r2SCAN+rVV10 gives the band of the antisymmetric Si-H stretch of SiH2 bonded to two Si (one mode per cell) at the reacting site after the step Si2H6(g) → Si2H5* + H* (at the two atoms of one dimer (bare Si and bare Si)) on Si(001)-(2×1) surface terminated with hydrogen except at the reaction site (2.4 nm² per periodic cell) (remark: not checked against measurements; this method's intensities are noisy on Si and Ge, and weak ones by twofold or more; the product may have lower forms) an infrared band strength per cell for out-of-plane polarisation of 15 km/mol.